Calculated properties

[ωB97M-V/SMD//B3LYP-D4] OH⁻ attack on a GeH2(OH)-TeGeH3 cluster representing GeTe with Ge–Te bond rupture in aqueous medium, 3 more waters included explicitly, 1 mol dm⁻³ etchant, proceeds directly with no adduct (remark: this method missed its lab check): electronic energy of the reactant complex relative to the separated reactants = -58.5 kJ/mol, electronic energy of the transition state relative to the separated reactants (Ge-O forms and Ge-Te breaks) = -22.4 kJ/mol, electronic energy of the product complex relative to the separated reactants = -105.2 kJ/mol
[ωB97M-V/SMD//B3LYP-D4] aqueous cleavage of the Si-B bond of Si(OH)3-BH3⁻ (a cluster model of boron-doped silicon) by water, model with 3 extra explicit waters, reacting directly in pure water without forming an adduct (remark: this method missed its lab check): electronic energy of the reactant complex relative to the separated reactants = -38.7 kJ/mol, electronic energy of the first transition state relative to the separated reactants (2 H transfers) = 103.1 kJ/mol, electronic energy of the first intermediate relative to the separated reactants (with the bond whole) = 26.9 kJ/mol, electronic energy of the second transition state relative to the separated reactants (2 H transfers) = 35.6 kJ/mol, electronic energy of the second intermediate relative to the separated reactants (with the bond whole) = -14.9 kJ/mol, electronic energy of the third transition state relative to the separated reactants (Si-O forms, Si-B breaks and 3 H transfers) = 21.9 kJ/mol
[ωB97M-V/SMD//B3LYP-D4] the aqueous cleavage of the Si-Si bond of Si(AsH2)(SiH3)(OH)-SiH3 (a cluster model of silicon with arsenic) by water, 3 further explicit waters, in pure water, direct path with no adduct (remark: this method missed its lab check): electronic energy of the reactant complex relative to the separated reactants = -32.6 kJ/mol, electronic energy of the first transition state relative to the separated reactants (Si-O forms, Si-Si breaks and H transfer) = 58.7 kJ/mol, electronic energy of the intermediate relative to the separated reactants (with the bond broken and a new group on the center) = 53.1 kJ/mol, electronic energy of the second transition state relative to the separated reactants (3 H transfers) = 56.9 kJ/mol, electronic energy of the product complex relative to the separated reactants = -121.1 kJ/mol
[ωB97M-V/SMD//B3LYP-D4] the aqueous cleavage of the Si-N bond of Si(NH2)2F-NHSiH3 (a cluster model of silicon nitride) by F⁻, no further explicit waters, etchant at 1 mol/L, associative path (remark: this method missed its lab check; with so few waters the separated reactants lie too high, so the etchant seems too reactive): electronic energy of the reactant complex relative to the separated reactants = -26.7 kJ/mol, electronic energy of the first transition state relative to the separated reactants (Si-F forms) = -14.2 kJ/mol, electronic energy of the intermediate relative to the separated reactants (adduct) = -92.3 kJ/mol, electronic energy of the second transition state relative to the separated reactants (Si-N breaks) = 51.0 kJ/mol, electronic energy of the product complex relative to the separated reactants = 22.5 kJ/mol
[ωB97M-V/SMD//B3LYP-D4] the aqueous cleavage of the Zn-O bond of Zn(OH)(H2O)2-OZn(OH)(H2O)2 (a cluster model of an oxide of In, Ga, Zn or Sn, such as IGZO or ITO) by acid hydrolysis with H3O⁺, 3 further explicit waters, etchant at 1 mol/L, hydrolysis (remark: this method missed its lab check; a structure keeps a stray imaginary mode; includes the metal's uptake of water; the metal may hold too few waters; forms with a further bridge, which can be much lower, were left out): electronic energy of the reactant complex relative to the separated reactants = -131.3 kJ/mol
[ωB97M-V/SMD//B3LYP-D4] aqueous-phase scission of the Si-O linkage by HF in the Si(CH3)2(OH)-OSiH3 cluster representing a low-κ SiCOH dielectric, plus 3 explicit H2O, etchant conc. 1 M, proceeding associatively (remark: this method missed its lab check): electronic energy of the reactant complex relative to the separated reactants = -30.6 kJ/mol, electronic energy of the first transition state relative to the separated reactants (Si-F forms and 3 H transfers) = 34.6 kJ/mol, electronic energy of the first intermediate relative to the separated reactants (adduct) = 14.2 kJ/mol, electronic energy of the second transition state relative to the separated reactants (H transfer) = 16.4 kJ/mol, electronic energy of the second intermediate relative to the separated reactants (adduct) = 15.3 kJ/mol, electronic energy of the third transition state relative to the separated reactants (Si-O breaks and H transfer) = 14.8 kJ/mol
[ωB97M-V/SMD//B3LYP-D4] aqueous-phase scission of the germanium–silicon bond in GeH2(OH)-SiH3 (a molecular model for SiGe) by HF, 3 more waters included explicitly, 1 mol dm⁻³ etchant, proceeds directly with no adduct (remark: this method missed its lab check): electronic energy of the reactant complex relative to the separated reactants = -31.8 kJ/mol, electronic energy of the transition state relative to the separated reactants (Ge-F forms, Ge-Si breaks and 4 H transfers) = 118.8 kJ/mol, electronic energy of the product complex relative to the separated reactants = -60.5 kJ/mol
[ωB97M-V/SMD//B3LYP-D4] the aqueous cleavage of the Si-N bond of SiH(NH2)2-NHSiH3 (a cluster model of hydrogen-rich nitride or polysilazane) by H3PO4, 3 further explicit waters, etchant at 1 mol/L, associative path (remark: this method missed its lab check): electronic energy of the reactant complex relative to the separated reactants = -74.8 kJ/mol, electronic energy of the first transition state relative to the separated reactants (Si-O forms) = -78.8 kJ/mol, electronic energy of the first intermediate relative to the separated reactants (adduct) = -110.8 kJ/mol, electronic energy of the second transition state relative to the separated reactants (2 H transfers) = -88.0 kJ/mol, electronic energy of the second intermediate relative to the separated reactants (adduct) = -151.1 kJ/mol, electronic energy of the third transition state relative to the separated reactants (Si-O forms and H transfer) = -115.8 kJ/mol